First-principles data

Bi3Ga4N (Pm-3m)
functional: PBEsol
remark: without LO-TO splitting
highest zone-center phonon frequency: 179 cm⁻¹